First-principles data

* AlN, Ti interstitial defect, charge state +2, 2 unpaired electrons, free-carrier scattering neglected, defect concentration 1 × 10²⁰ cm⁻³, directionally averaged: PBEsol (partly with r²SCAN force constants) + T-matrix and Boltzmann transport (remark: the same calculation in r2SCAN missed its lab check on dopants that give free carriers; the defect's scattering is probably a little low; leaves out scattering by the defect's spin or reorientation) phonon thermal conductivity kph at 300 K for a Casimir length of 20 nm 24.2 W/m-K, phonon thermal conductivity kph at 300 K for a Casimir length of 100 nm 47.1 W/m-K, phonon thermal conductivity kph at 300 K for a Casimir length of 1000 nm 80.8 W/m-K
* clean silver (111) surface, ordered monolayer of the carboxylic acid C13H10O2 (R-COOH → RCOO* + ½ H2, R = biphenyl-4-yl): optB88-vdW on rev-vdW-DF2 geometries (remark: this kind of calculation missed its lab check) optimal packing density among 3.47, 3.97 and 4.63 (lowest energy per molecule) 4.63 molecules/nm²
* elementary step *SiBr3Cl → *SiBr2Cl + *Br over Sc/Si-terminated ScSi(010) (lattice parameters ordered c < a < b): harmonic transition-state theory on r²SCAN+rVV10//rev-vdW-DF2 (remark: the same calculation in rev-vdW-DF2 missed its lab check on barriers; it probably has a faster way to split; the saddle is mainly another motion than the bond's breaking) lg(k_fwd/s⁻¹) at 200 °C 12.2, lg(k_fwd/s⁻¹) at 300 °C 12.2, lg(k_fwd/s⁻¹) at 400 °C 12.2, base-10 logarithm of the per-site reverse rate constant in s⁻¹ at 300 °C and unit coverages -1.4, log10 of the probability of reaction per surface impingement from the gas at 300 °C 0.0
* monoclinic HfO2(-111) hydroxylated to 2.3 bridged and 2.3 terminal OH groups/nm², S atom (bonded to 3 F, and to O of the surface) of intact adsorbed SF4, adsorbed at an areal density of 0.76/nm²: r²SCAN ΔSCF on r²SCAN+rVV10 geometries (remark: not checked against measurements; partly dissociated, with a bond stretched by over 18%; at best metastable, as a reacted form is lower) S 2p3/2 CLS in the initial-state approximation, relative to S bonded to 4 F in an isolated SF4 molecule -0.10 eV
* N on Si's site with added H near the interface of pseudomorphic Si0.75Ge0.25 on Si(001), 0.3 Å into the Si from interface 1: HSE (remark: one site in one model; not checked against measurements) passivation energy ΔE_pass w.r.t. molecular H2 at EF − E_VBM = Eg/2 in Si0.75Ge0.25 (< 0 if exothermic) -0.68 eV
* interface-adjacent O vacancy for o-HfO2(100) on a-SiO2, 5.0 Å into the amorphous SiO2 from interface 1, total charge 0, reaction: Si-Si + H2O → Si-OH + H-Si: r²SCAN+rVV10 (remark: one path at one site in one model; may include a change elsewhere in the stack; the start differs between HSE06 and r2SCAN; not checked against measurements) relative energy of the initial state (zero: separated neutral site and H2O gas molecule) -0.55 eV
* unsupported ML h-BN, one impact of a neutral 5 eV H atom, θ = 0°, impact point 0.1 Å from the uppermost B atom, impact parameter 0.10 Å to a top-level B and 1.38 Å to a top-level N, Ts = 0 K, depth positive below the highest host atom, negative above: r²SCAN molecular dynamics (remark: one trajectory, not a mean) slab kinetic energy at 12.7 fs 0.52 eV, slab kinetic energy at 14.9 fs 0.43 eV, slab kinetic energy at 55.1 fs 0.43 eV
* single H adatom on the Mo(211) surface: GGA-PBEsol (remark: the same calculation in r2SCAN+rVV10 missed its lab check on barriers) surface migration energy by the hopping mechanism, easiest direction 0.326 eV, second-lowest directional hopping barrier for surface diffusion 0.400 eV
* 4H-SiC, pair made of substitutional Mg on the Si site and substitutional As on the Si site, 4H polytype, charge +1, spin 1, on the hexagonal site of Si and the quasi-cubic site of Si, about Cs symmetry, nucleus: C with 3 Si at 1.84 to 1.85 Å and 1 Mg at 2.11 Å, 3.49 Å from the atom with the most spin, mean of 2 alike: r²SCAN on HSE06 geometries integrated spin magnetization in the atom's Voronoi volume 0.342 electrons
* a-InGaZnO (In:Ga:Zn = 5:1:3), Zn atom (with a share of the trapped electrons; neighbours O at 2.00, 2.02 and 2.03 Å; nearest metal Ga at 2.46 Å; 1.57 Å from the defect) at an O vacancy (charge 0; the missing O was bonded to 1 In, 1 Ga and 1 Zn; nearest metals Ga at 1.4 Å, Zn at 1.6 Å, In at 2.1 Å, Zn at 3.3 Å and Zn at 3.4 Å): r²SCAN ΔSCF (remark: not checked against measurements; a learned potential made the glass) EB(Zn 2p) − ⟨EB(Zn 2p, defect-free film)⟩ 0.02 eV
* protonolysis reaction Ti(CH3O)F3(g) + CH3OH(g) → Ti(CH3O)2F2(g) + HF(g): ωB97X-D3(BJ) Ti-O distance (new bond, first product) 1.75 angstrom, Mayer bond order of the new Ti-O bond in the first product 1.01, Hirshfeld stockholder charge on the first product's titanium atom 0.73 e, new H–F bond length in the second product 0.93 angstrom, Mayer bond index for the H-F bond formed in the second product 0.97
* protonolysis reaction TiH2Cl2(g) + H2(g) → TiH3Cl(g) + HCl(g): collision-limit rate theory on r²SCAN-D4//ωB97X-D3(BJ) (remark: the same calculation in ωB97M-V missed its lab check on rates; no saddle was found, and the real rate may be far lower) log10 of the upper-bound bimolecular rate constant in cm³/(molecule·s) at 100 °C (high-pressure limit) -37.7, log10 of the upper-bound bimolecular rate constant in cm³/(molecule·s) at 200 °C (high-pressure limit) -31.5, log10 of the upper-bound bimolecular rate constant in cm³/(molecule·s) at 300 °C (high-pressure limit) -27.4, log10 of the upper-bound bimolecular rate constant in cm³/(molecule·s) at 400 °C (high-pressure limit) -24.6
* one Cs atom on suspended single-layer 1H-NbS2 with two vertically aligned S vacancies, one per face: RPBE on rev-vdW-DF2 geometries (remark: the same calculation in r2SCAN+rVV10 missed its lab check; a lower state that displaces an atom of the sheet isn't counted) Eb at the lowest-energy site, relative to the free atom (positive = bound) 3.09 eV, energy relative to an adatom on the pristine sheet at its deepest site 0.21 eV
* reaction Al(N(CH3)2)* → Al* + N(CH3)2* on Al/Rh-terminated RhAl(110) precovered with 4.0 Cl per nm², simulation cell of 1.01 nm² in the surface plane: harmonic transition-state theory on RPBE//rev-vdW-DF2 (remark: the barrier may be too high, as the path starts above the reactants' lowest state; the layer rearranges into a higher form than its reference, and a lower one may exist) lg(k_fwd/s⁻¹) at 200 °C -11.1, lg(k_fwd/s⁻¹) at 300 °C -7.1, lg(k_fwd/s⁻¹) at 400 °C -4.3
* bixbyite In2O3 (Ia-3), Mg on In's site next to a vacancy of In, on the In site with 6 O neighbours at a mean 2.18 Å and the In site with 6 O neighbours at a mean 2.19 Å, net spin 2 μB at charge 0 and 1 μB at charge -1: DD-r²SCAN (remark: from an extrapolated curve; such values missed their lab check) E_rel (q = -1, from the q = 0 geometry) 1.96 eV
* Ge(110) with a single hydrogen atom chemisorbed on each first-layer germanium atom, etch step (*Ge)(*GeH)2GeBr + HBr(g) → (*GeH)2GeBr2 + *GeH (HBr breaking the Ge-Ge back bond), periodic slab with a lateral area of 1.36 nm²: r²SCAN+rVV10 (remark: its k-points omit Γ, so the gap may be too wide) HOMO level of the slab before the etch step (E_vac = 0) -5.20 eV, lowest unoccupied level of the slab relative to the vacuum level before reaction -3.09 eV
* second transition state in the aqueous cleavage of the Si-Ge bond of Si(OH)3-GeH3 (a cluster model of SiGe) by F⁻ with NH4⁺, 3 further explicit waters, etchant at 1 mol/L, its parts already together, associative path; at this point: Si-Ge breaks: ωB97M-V/SMD//B3LYP-D4 Wiberg index of the scissile Si–Ge bond to the leaving group 0.37, net atomic charge of the silicon centre from intrinsic atomic orbitals 1.84 e, net atomic charge of the leaving Ge from IAO population analysis -0.28 e
* amorphous Ga2O3, Ga atom (bonded to 4 O at 1.83 to 1.92 Å) (the higher in coupling of 2 such), defect-free, quenched sample 6: r²SCAN with semicore states (remark: such values missed their lab check; a learned potential made the glass) ⁷¹Ga quadrupole coupling C_Q (eQV_zz/h) 35.0 MHz
* A-La2O3, pair made of substitutional Zr on the La site and substitutional N on the O site, charge -2, on the O site with 6 La at 2.73 Å, atom: O with 3 La at 2.40 to 2.56 Å and 1 Zr at 2.41 Å, 2.4 Å from the defect: PBEsol ΔSCF on r²SCAN geometries (remark: such values missed their lab check) O 1s XPS chemical shift vs. the equivalent site in the defect-free crystal -0.44 eV, O 1s BE shift referenced to the mean over O sites in the pristine host -0.32 eV
* layer of atomic F on the Ni-terminated δ-Ni2Si(100) surface, b < a < c setting, 9.6 F/nm²: RPBE on rescaled rev-vdW-DF2 geometries (remark: the same calculation in rev-vdW-DF2 missed its lab check on pure metals; the clean slab may be magnetic; the layer reconstructs the surface, and other reconstructions may be lower; metastable, as a structure with another adatom moved lies lower) integral adsorption energy per F atom relative to gaseous HF − ½ H2, negative if exothermic -0.40 eV
* TS2 of the HF-mediated Si-Si bond cleavage in water for the silicon model cluster SiF3-SiH2F, 3 further explicit waters, etchant at 1 mol/L, associative path; at this point: Si-Si breaks and H transfer: ωB97M-V/SMD//B3LYP-D4 Wiberg bond index of the Si–Si bond to the leaving group 0.25, net atomic charge of the silicon centre from intrinsic atomic orbitals 1.97 e, net atomic charge of the leaving Si from IAO population analysis 0.47 e
* a-InGaZnO (In:Ga:Zn = 3:2:1), O atom (bonded to 3 Ga; 2.90 Å from the defect) at an O vacancy holding one H (charge -1; as H on metal; the missing O was bonded to 2 In and 2 Ga; nearest metals Ga at 1.6 Å, In at 2.1 Å, Ga at 2.2 Å, In at 2.8 Å and Zn at 3.4 Å): LAK on r²SCAN geometries (remark: such values missed their lab check; a learned potential made the glass; it may ionize in a larger cell; metals trap two of the electrons, and in HSE06 such forms are almost never as stable as charge +1) oxygen-17 quadrupolar coupling C_Q 5.70 MHz
* dissociation of adsorbed N2H4 into NH2NH* and H* on Ru(10-15) carrying 0.6 p-cymene per nm², 1.69 nm² cell, cymene: p-cymene: harmonic transition-state theory on r²SCAN+rVV10//rev-vdW-DF2 (remark: the same calculation in rev-vdW-DF2 missed its lab check on clean surfaces' barriers; the search may have missed a lower arrangement of the layer) lg(k_fwd/s⁻¹) at 200 °C 8.1, lg(k_fwd/s⁻¹) at 300 °C 9.0, lg(k_fwd/s⁻¹) at 400 °C 9.6, base-10 logarithm of the per-site reverse rate constant in s⁻¹ at 300 °C and unit coverages 3.2
* AbC BcA-stacked parallel CdCl2 bilayer, site order: bottom to top, uppercase = anion: r²SCAN+rVV10 (remark: not checked against measurements) relative energy with respect to AbC AbC stacking -3.02 meV per unit cell